Computed values

rev-vdW-DF2 run on CH3CHCH3* on Si-terminated C54-TiSi2(111) finished: closest C(ads)–Si(surf) contact = 1.94 angstrom, r_max(C–C), adsorbate-internal bonds = 1.54 angstrom
rev-vdW-DF2 run on CH3CHC on Si-terminated TiSi(210) (b < c < a setting) finished: closest C(ads)–Si(surf) contact = 1.90 angstrom, closest C(ads)–Ti(surf) contact = 2.08 angstrom, r_max(C–C), adsorbate-internal bonds = 1.50 angstrom, length of the longest C-H bond within the adsorbed species = 1.11 angstrom